Computed values

DD-PBE0 on HSE06 geometries predicts that Si on Hf's site next to Si on Hf's site in HfSiO4 in I41/amd (charge +1, spin 1/2, about C1 symmetry, nucleus: Si with 4 O at 1.61 to 1.70 Å, 1.7 Å from the atom with the most spin) has a site spin magnetisation (Voronoi-cell integration) of -0.004 electrons.